We ran r2SCAN on Co₃Ni₄ (space group I4/mmm) and found that its heat of formation is 0.00 eV atom⁻¹.